Computed values

BN [P-6m2] / DFT (LDA) / energy relative to the wurtzite structure 44.68 meV/atom
cubic cadmium sulfide [F-43m] / r2SCAN+D4 / energy relative to the wurtzite structure 2.28 meV/atom
zinc-blende CdSe [F-43m] / DFT-PBE / energy relative to the wurtzite structure -1.10 meV/atom